HgS2Te3Zn4 in Cm, no. 8 (biaxially strained by -2.25% in the (001) plane) was studied in DFT (PBEsol), where its directionally averaged hole effective mass (harmonic mean) equals 0.153 mₑ, its elastic strain energy equals 7.123 meV per atom and its average in-plane normal stress (+ tensile, − compressive) equals -1.969 GPa. AsAt3P2Sr6 in C2/m, no. 12 (+2% uniaxial deformation along [100]) was studied in DFT (r2SCAN) (remark: doubtful), where its directionally averaged hole effective mass (harmonic mean) equals 0.809 mₑ. F6NNaRb2 in Fm-3m, no. 225 was studied in DFT (r2SCAN) (remark: doubtful), where its directionally averaged hole effective mass (harmonic mean) equals 6.781 mₑ. Within HSE06+D3(BJ), C26H12S8 in P-1, no. 2 (remark: doubtful) is found to have a directionally averaged hole effective mass (harmonic mean) of 1.138 mₑ. Within HSE06+D3, C4H20B4Cl2N2O6 in P-1, no. 2 (uniaxial strain ∥ [010]: +2.4%, transverse dimensions constant) (remark: doubtful) is found to have a directionally averaged hole effective mass (harmonic mean) of 5.298 mₑ. RbTaCl6 in C2/m was studied in DFT (r2SCAN) (remark: doubtful), where its directionally averaged hole effective mass (harmonic mean) equals 1.762 mₑ. Ga6InP4Sb3 in Cm, no. 8 was studied in DFT (r2SCAN), where its directionally averaged hole effective mass (harmonic mean) equals 0.128 mₑ. Within DFT (r2SCAN), AgAlMgSe3 in Cm, no. 8 (-2% uniaxial deformation along [010]) is found to have a directionally averaged hole effective mass (harmonic mean) of 0.924 mₑ, an elastic strain energy of 1.823 meV per atom and a uniaxial normal stress (compression negative) of -1.157 GPa. Within DFT (PBEsol), orthorhombic perovskite barium metatitanate (under +3% shear between [010] and [100]) (remark: doubtful) is found to have a directionally averaged hole effective mass (harmonic mean) of 1.205 mₑ. carbon dioxide in Pa-3, no. 205 was studied in v2-sregTM (remark: doubtful), where its directionally averaged hole effective mass (harmonic mean) equals 5.302 mₑ. Cd2Mg2S3Se in R3m, no. 160 was studied in DFT (r2SCAN), where its directionally averaged hole effective mass (harmonic mean) equals 0.529 mₑ and its median optical transition energy equals 6.686 eV. Within DFT (r2SCAN), wurtzite ZnTe in P63mc (+2% uniaxial strain along [11-20]) is found to have a directionally averaged hole effective mass (harmonic mean) of 0.291 mₑ, an elastic strain energy of 2.277 meV per atom and a uniaxial normal stress (compression negative) of 1.316 GPa. In the lab, unstrained ZnTe (zincblende, F-43m) shows a hole mass of 0.65 m_e. Within DFT (PBEsol), Ta2Co2AlP in I-42d is found to have a directionally averaged hole effective mass (harmonic mean) of 0.394 mₑ. CsMnBr3 in P63/mmc (+2% biaxial strain in the (0001) plane) was studied in PBEsol+U (remark: not the ground state; doubtful), where its directionally averaged hole effective mass (harmonic mean) equals 1.011 mₑ. Within DFT (r2SCAN), F3Ga2 in C2/m, no. 12 (at a pressure of 8 GPa) (remark: doubtful: two programs disagree under PBEsol) is found to have a directionally averaged hole effective mass (harmonic mean) of 1.120 mₑ. CuPSSi in R3m, no. 160 was studied in DFT (r2SCAN), where its directionally averaged hole effective mass (harmonic mean) equals 0.510 mₑ and its median optical transition energy equals 4.757 eV.